| crystal | system | theory | remark | result |
|---|---|---|---|---|
| amorphous InGaZnO4 (cooled at 270 K/ps) | O atom (neighbours Zn at 1.87 Å (which has 4 O), Zn at 1.98 Å (5 O), In at 2.08 Å (6 O), In at 2.22 Å (6 O)), defect-free, quenched sample 3, 1 eV broadening, energy scale calibrated to ZnO's measured peak | r2SCAN with a full core hole | not checked against measurements; a learned potential made the glass | σ_peak (O K-edge absorption, 1st of 2 peaks) 1.26 Mb; σ_abs at O K-edge peak 2 of 2 0.91 Mb |
| amorphous In-Ga-Zn-O (In:Ga:Zn = 1:3:6) | O atom (neighbours Ga at 1.82 Å (which has 4 O), In at 2.03 Å (5 O), Zn at 2.16 Å (5 O)), undefected host, quenched structure no. 1, broadening width 1 eV, energies corrected to reproduce the experimental peak in ZnO | LAK with a full core hole on r2SCAN geometries | not checked against measurements; a learned potential made the glass | σ_peak (O K-edge absorption, 1st of 3 peaks) 0.89 Mb; σ_abs at O K-edge peak 2 of 3 0.59 Mb; O K-edge absorption cross section at the 3rd of 3 peaks 0.45 Mb |
| amorphous In2O3 | O atom (neighbours In at 2.07 Å (which has 5 O), In at 2.14 Å (5 O), In at 2.18 Å (5 O), In at 2.33 Å (6 O)), defect-free, quenched sample 4, 1 eV broadening, energy scale calibrated to ZnO's measured peak | r2SCAN with a full core hole | not checked against measurements; a learned potential made the glass | σ_peak (O K-edge absorption, 1st of 2 peaks) 1.03 Mb; σ_abs at O K-edge peak 2 of 2 0.94 Mb |
| non-crystalline In-Zn oxide of metal composition In:Zn = 1:1 | O atom (neighbours Zn at 1.93 Å (which has 5 O), In at 2.12 Å (6 O), In at 2.15 Å (6 O), In at 2.27 Å (6 O)), undefected host, quenched structure no. 3, broadening width 1 eV, energies corrected to reproduce the experimental peak in ZnO | LAK with a full core hole on r2SCAN geometries | not checked against measurements; a learned potential made the glass | σ_peak (O K-edge absorption, 1st of 3 peaks) 0.94 Mb; σ_abs at O K-edge peak 2 of 3 0.85 Mb; O K-edge absorption cross section at the 3rd of 3 peaks 0.64 Mb |
| amorphous In-Ga-Zn-O (In:Ga:Zn = 1:1:2) | O atom (neighbours Zn at 1.95 Å (which has 4 O), Zn at 2.04 Å (4 O), In at 2.05 Å (5 O), In at 2.14 Å (6 O)), undefected host, quenched structure no. 1, broadening width 1 eV, energies corrected to reproduce the experimental peak in ZnO | LAK with a full core hole on r2SCAN geometries | not checked against measurements; a learned potential made the glass | σ_peak (O K-edge absorption, 1st of 3 peaks) 0.96 Mb; σ_abs at O K-edge peak 2 of 3 0.81 Mb; O K-edge absorption cross section at the 3rd of 3 peaks 0.39 Mb |
| amorphous In-Ga-Zn-O (In:Ga:Zn = 4:2:3) | O atom (neighbours In at 2.05 Å (which has 5 O), In at 2.10 Å (5 O), In at 2.11 Å (6 O)), undefected host, quenched structure no. 2, broadening width 1 eV, energies corrected to reproduce the experimental peak in ZnO | r2SCAN with half a core hole | not checked against measurements; a learned potential made the glass | σ_peak (O K-edge absorption, 1st of 3 peaks) 1.00 Mb; σ_abs at O K-edge peak 2 of 3 0.88 Mb; O K-edge absorption cross section at the 3rd of 3 peaks 0.61 Mb |
| amorphous In-Ga-Zn-O (In:Ga:Zn = 1:1:4) | O atom (neighbours Zn at 1.90 Å (which has 4 O), Zn at 1.95 Å (4 O), Zn at 2.03 Å (4 O), Zn at 2.07 Å (4 O)), undefected host, quenched structure no. 2, broadening width 1 eV, energies corrected to reproduce the experimental peak in ZnO | r2SCAN with half a core hole | not checked against measurements; a learned potential made the glass | σ_peak (O K-edge absorption, 1st of 4 peaks) 1.01 Mb; σ_abs at O K-edge peak 2 of 4 1.04 Mb; O K-edge absorption cross section at the 3rd of 4 peaks 0.64 Mb; σ_abs at the 4th of 4 O K-edge maxima 0.69 Mb |
| amorphous In-Ga-Zn-O (In:Ga:Zn = 2:1:1) | O atom (neighbours In at 2.07 Å (which has 5 O), In at 2.15 Å (6 O), In at 2.17 Å (5 O)), undefected host, quenched structure no. 2, broadening width 1 eV, energies corrected to reproduce the experimental peak in ZnO | r2SCAN with a full core hole | not checked against measurements; a learned potential made the glass | σ_peak (O K-edge absorption, 1st of 3 peaks) 0.91 Mb; σ_abs at O K-edge peak 2 of 3 0.81 Mb; O K-edge absorption cross section at the 3rd of 3 peaks 0.40 Mb |
| amorphous Ga2O3 | mean spectrum of 8 random O atoms, defect-free, quenched sample 4, 1 eV broadening, energy scale calibrated to ZnO's measured peak | r2SCAN with a full core hole | not checked against measurements; a learned potential made the glass | σ_peak (O K-edge absorption, 1st of 2 peaks) 1.27 Mb; σ_abs at O K-edge peak 2 of 2 0.77 Mb |
| amorphous In-Ga-Zn-O (In:Ga:Zn = 1:2:1) | O atom (of a hydroxyl; neighbours Ga at 1.87 Å (which has 4 O), In at 2.21 Å (6 O), Zn at 2.30 Å (5 O); H at 0.977 Å; 0.98 Å from the defect) at interstitial H (charge +1; as a hydroxyl; nearest metals Ga at 2.4 Å, Zn at 2.7 Å, In at 2.7 Å, Ga at 2.8 Å and In at 3.0 Å), broadening width 1 eV, energies corrected to reproduce the experimental peak in ZnO | r2SCAN with half a core hole | not checked against measurements; a learned potential made the glass | σ_peak (O K-edge absorption, 1st of 2 peaks) 1.46 Mb; σ_abs at O K-edge peak 2 of 2 1.02 Mb |
| non-crystalline In-Ga oxide of metal composition In:Ga = 1:1 | O atom (neighbours Ga at 1.81 Å (which has 4 O), In at 2.11 Å (6 O), In at 2.16 Å (6 O)), defect-free, quenched sample 2, rearranged to a lower-energy structure, broadened by 1 eV, energy axis aligned to the experimental ZnO peak | LAK with a full core hole on r2SCAN geometries | not checked against measurements; a learned potential made the glass | σ_peak (O K-edge absorption, 1st of 2 peaks) 1.02 Mb; σ_abs at O K-edge peak 2 of 2 0.78 Mb |
| amorphous In-Ga-Zn-O (In:Ga:Zn = 5:1:3) | O atom (of a hydroxyl; neighbours In at 2.09 Å (which has 6 O), In at 2.15 Å (6 O); H at 1.002 Å; 1.0 Å from the defect) at interstitial H (charge +1; as a hydroxyl; nearest metals In at 2.5 Å, In at 2.5 Å, In at 3.0 Å, In at 3.0 Å and In at 3.0 Å), broadening width 1 eV, energies corrected to reproduce the experimental peak in ZnO | LAK with a full core hole on r2SCAN geometries | not checked against measurements; a learned potential made the glass | σ_peak (O K-edge absorption, 1st of 3 peaks) 0.71 Mb; σ_abs at O K-edge peak 2 of 3 1.07 Mb; O K-edge absorption cross section at the 3rd of 3 peaks 1.19 Mb |